* non-crystalline In–Ga–Zn oxide with [In]:[Ga]:[Zn] = 2:1:3, Ga atom (bonded to 4 O at 1.85 to 1.89 Å), undefected host, quenched structure no. 3: r²SCAN (remark: such values missed their lab check; a learned potential made the glass) quadrupole coupling C_Q of ⁷¹Ga -16.4 MHz, field-gradient asymmetry η 0.55
* non-crystalline In–Ga–Zn oxide with [In]:[Ga]:[Zn] = 1:2:1, O atom (bonded to 1 In, 2 Ga and 1 Zn; 3.93 Å from the defect) at interstitial H (charge +1; as a hydroxyl; nearest metals Ga at 2.4 Å, Ga at 2.5 Å, Zn at 2.9 Å, In at 3.1 Å and Ga at 3.2 Å): LAK on r²SCAN geometries (remark: such values missed their lab check; a learned potential made the glass) quadrupole coupling C_Q of ¹⁷O -1.96 MHz
* TiSi2 in Fddd, C54 structure, axes b < a < c, in hydrostatic tension: GGA-PBEsol hydrostatic tensile stress (at 0.8% mean linear strain) 3.42 GPa, hydrostatic tensile stress (at 2% mean linear strain) 7.88 GPa, hydrostatic tensile stress (at 4% mean linear strain) 13.7 GPa, hydrostatic tensile stress (at 6% mean linear strain) 17.9 GPa, hydrostatic tensile stress (at 8% mean linear strain) 20.8 GPa
* amorphous InGaO_x (In/Ga = 1/2), O atom (bonded to 2 In and 2 Ga; to 2 In and 1 Ga without the defect; 3.41 Å from the defect) at interstitial H (charge -1; as a hydroxyl; nearest metals In at 2.5 Å, In at 2.5 Å, In at 2.5 Å, Ga at 2.9 Å and Ga at 3.1 Å): r²SCAN (remark: such values missed their lab check; a learned potential made the glass; metals trap two of the electrons, and in HSE06 such forms are almost never as stable as charge +1; includes a lasting rearrangement of the glass) quadrupole coupling C_Q of ¹⁷O 1.71 MHz, field-gradient asymmetry η 0.71
* diamond (carbon), Ba_C center, q = +2, 2 unpaired spins: r²SCAN + T-matrix (remark: not checked against measurements; leaves out scattering by the defect's spin or reorientation) lowest resonant phonon-scattering frequency (sharp or broad, from the scattering phase shifts) 4.4 THz
* isolated Pd adatom on Nb(110): r²SCAN+rVV10 (remark: this method missed its lab check on metal adatoms) adsorption energy from the free atom (negative if bound) -5.022 eV
* hydroxylated α-cristobalite SiO2(101) (single silanols, 4.9 OH/nm²), C atom (in C12H29O4Zr; bonded to H, O and 2 C; C-O 1.46 Å, C-C 1.51 Å) of reacted Zr(OiPr)4 (turned into C12H29O4Zr (with H from the slab, on O)), surface concentration Γ = 0.61 nm⁻²: r²SCAN+rVV10 (remark: other products may be lower) bond length C-H 1.09 Å, height above the adsorbate-free surface's top heavy atom 1.6 Å
* reaction Ru(acac)2(CO)2* → Ru(CH3C(O)CHC(CH2)O)(acac)(CO)2* + H* on Ru(10-15) precovered with 1.2 acac per nm², 1.69 nm² cell, acac: acetylacetonate: harmonic transition-state theory on RPBE//rev-vdW-DF2 (remark: any barrier to entering the layer is left out; may be too fast, as any rise to the separated fragments isn't counted) log10 of the reaction probability per collision from the gas (300 °C, if the layer doesn't block it) -26.2
* amorphous InZnO_x (In/Zn = 1/2), O atom (bonded to 2 In and 2 Zn; 3.05 Å from the defect) at an O vacancy holding one H (charge -1; as H on metal; the missing O was bonded to 2 In and 2 Zn; nearest metals In at 1.9 Å, Zn at 2.1 Å, Zn at 2.1 Å, In at 2.2 Å and Zn at 3.5 Å): r²SCAN (remark: such values missed their lab check; a learned potential made the glass; it may ionize in a larger cell; metals trap two of the electrons, and in HSE06 such forms are almost never as stable as charge +1) quadrupole coupling C_Q of ¹⁷O -2.03 MHz, field-gradient asymmetry η 0.67
* hydroxylated anatase TiO2(001), with 4.7 terminal OH per nm², Al atom (in C4H10AlO; bonded to O and C, and to 2 O of the surface) of the adsorbed product of the step O-H* + AlMe2(OiPr) → O-AlMe(OiPr)* + CH4, coverage 0.78 per nm²: HSE06 ΔSCF on r²SCAN+rVV10 geometries (remark: its lab check passed, but had no case like this; the real surface's full reconstruction is left out; its calibration, in a metal, may not carry over; the product may have lower forms) core-level Al 2p3/2 binding energy (from the vacuum level of the adsorbate-free surface, calibrated to one measured line) 78.74 eV
* an adatom of Pd on free-standing monolayer 1T-PtS2: HSE (remark: such sites, shapes and spins missed their lab check) height of the Pd atom above the sheet's outer atomic plane (charge 0) 1.56 Å, Bader charge of the Pd atom (charge 0) 0.17 e, net spin moment (charge -1) 1 μB, distance from the Pd atom to its nearest neighbour, S (charge -1) 2.42 Å, height of the Pd atom above the sheet's outer atomic plane (charge -1) 1.48 Å, Bader charge of the Pd atom (charge -1) 0.12 e
* amorphous GaZnO_x (Ga/Zn = 1/1), O atom (bonded to 1 Ga and 2 Zn; 2.81 Å from the defect) at interstitial H (charge -1; as a hydroxyl; nearest metals Zn at 2.4 Å, Zn at 2.4 Å, Zn at 2.5 Å, Zn at 2.6 Å and Ga at 2.7 Å): r²SCAN (remark: not checked against measurements; a learned potential made the glass; metals trap two of the electrons; includes a lasting rearrangement of the glass; without the cell's charged background, about 0.2 eV higher per unit of positive charge; with the core hole its sign may differ) initial-state O 1s binding-energy shift (relative to its element's mean in the defect-free film) -0.64 eV, initial-state O 1s binding-energy shift (relative to the same atom without the defect) -0.34 eV
* amorphous In-Ga-Zn oxide (In:Ga:Zn = 5:1:6), Ga atom (bonded to 5 O at 1.82 to 2.16 Å), defect-free, quenched sample 6: HSE06 on r²SCAN geometries (remark: such values missed their lab check; a learned potential made the glass) quadrupole coupling C_Q of ⁷¹Ga 17.5 MHz
* La-substituted Pbca ZrO2 (antipolar orthorhombic), La/(all cations) = 6.25%, compensating O vacancy site fraction = 1.56%, +3% biaxial strain relative to the polar phase's (111) plane, lowest-energy orientation for this phase, one Zr30La2O63 SQS cell: r²SCAN (remark: not checked against measurements) shortest edge of the pseudocubic cell 5.171 Å, middle edge of the pseudocubic cell 5.181 Å, longest edge of the pseudocubic cell 5.354 Å
* SrO-ended tetragonal SrTiO3(001) after HF adsorption at 5.0 per nm² on the bare surface, 1.21 nm² surface cell: r²SCAN+rVV10 (remark: a rebuilt layer, which a real surface needn't reach) highest occupied level of the slab's upper half (relative to vacuum) -6.46 eV, lowest unoccupied level of the slab's upper half (relative to vacuum) -3.98 eV
* a Ge dangling bond (backed by two Ge and one O) near the interface of GeO2 on Ge(001), 0.9 Å into the Ge from interface 1, total charge 0, reaction: among the atoms of Ge-Cl + H2O, a step that breaks Ge-Cl and O-H and forms Ge-O, Ge-Cl, Ge-O and O-H: r²SCAN+rVV10 (remark: one path at one site in one model; a more direct path may be much lower; may include a change elsewhere in the stack; more than one step, with one saddle converged; not checked against measurements) energy of the transition state relative to the neutral passivated site alone and H2O in the gas 0.09 eV
* (-111) surface of monoclinic HfO2, hydroxylated with 2.3 terminal and 2.3 bridging OH per nm², reaction O-H* + O-WF5* → (O)2WF4* + HF (later ligand exchange; following O-H* + WF6 → O-WF5* + HF; the grafted W is bonded to two O of the surface), 1.31 nm² supercell: RPBE//r²SCAN+rVV10 (remark: not checked against measurements) reaction energy (to the separated products) 1.35 eV, reaction energy (to the adsorbed products, before desorption) 1.06 eV, desorption energy of the gaseous product 0.29 eV
* amorphous GaZnO_x (Ga/Zn = 2/1), O atom (bonded to 3 Ga; 3.71 Å from the defect) at interstitial H (charge -1; as H on metal; nearest metals Ga at 1.7 Å, Ga at 1.8 Å, Zn at 2.7 Å, Zn at 3.0 Å and Ga at 3.1 Å): r²SCAN (remark: not checked against measurements; a learned potential made the glass; usually not the lowest form at this charge; without the cell's charged background, about 0.2 eV higher per unit of positive charge; with the core hole its sign may differ) initial-state O 1s binding-energy shift (relative to its element's mean in the defect-free film) -0.11 eV, initial-state O 1s binding-energy shift (relative to the same atom without the defect) -0.20 eV
* Si(100)-(2×1), with one F on each dimer atom, etch step (*Si)2(*SiF)SiF + HF(g) → (*Si)2SiF2 + *SiHF (HF breaking the Si-Si dimer bond; biaxially strained by +2%), 1.23 nm² cell: HSE06-D3(BJ)//r²SCAN+rVV10 with a ωB97M-V cluster correction (remark: r2SCAN+rVV10 missed its lab check on barriers) activation barrier (from the adsorbed state) 1.60 eV
* tetragonal HfSiO4 (hafnium silicate) in I4_1/amd, #141, Sb_Hf center, charge 0, spin 1/2, about D2d symmetry, nucleus: Si with 4 O at 1.62 to 1.63 Å, 3.63 Å from the atom with the most spin, mean of 4 alike: r²SCAN on HSE06 geometries (remark: this charge is never the stable one) net spin on the atom (in its Voronoi cell) 0.005 electrons
* unterminated a-Al2O3 slab, etch step CCl4(g) → CCl3 (near the surface, with no covalent bond to it) + Cl (on 1 Al), with the surface's Al-O formed, where the CCl3 is held as a cation (CCl4 breaking its C-Cl bond), 1.11 nm² surface cell: HSE06-D3(BJ)//r²SCAN+rVV10 (remark: not checked against measurements; one patch of a glass that a learned potential made) adsorption energy before reaction (negative if bound) -0.73 eV, reaction energy (from the separated reactants to the product) -0.41 eV
* amorphous GaZnO_x (Ga/Zn = 5/1), O atom (bonded to 3 Ga at 1.85 to 1.89 Å), undefected host, quenched structure no. 5: r²SCAN (remark: such values missed their lab check; a learned potential made the glass) quadrupole coupling C_Q of ¹⁷O 5.54 MHz, field-gradient asymmetry η 0.22
* HfO2 on InGaZn4O7 (both amorphous), O atom (bonded to 1 H at 0.97 Å and 2 Hf at 2.13 to 2.18 Å; bonded to the added H; 4.4 Å into the amorphous HfO2 from the interface) at an O vacancy with added H (charge +3; 5.1 Å into the amorphous HfO2 from the interface) in a stack: r²SCAN ΔSCF on HSE06 geometries (remark: atoms' shifts narrowly missed their lab check; one small model of the interface; includes a wider rearrangement of the stack; atoms move off their sites; the passivant doesn't stay bonded at the defect; the defect has rebonded away from its first site) core-level O 1s binding-energy shift (relative to the mean line inside the amorphous HfO2 without the defect) 2.20 eV
* amorphous GaZnO_x (Ga/Zn = 1/2), O atom (bonded to 1 Ga and 2 Zn; 3.82 Å from the defect) at an O vacancy with one H 4.0 Å away (charge -1; as H on metal; the missing O was bonded to 1 Ga and 2 Zn; the metals nearest to the vacant site are Zn at 1.4 Å, Zn at 1.7 Å, Ga at 2.1 Å, Ga at 3.1 Å and Zn at 3.2 Å): HSE06 on r²SCAN geometries (remark: such values missed their lab check; a learned potential made the glass; metals trap two of the electrons, and in HSE06 such forms are almost never as stable as charge +1) quadrupole coupling C_Q of ¹⁷O 4.63 MHz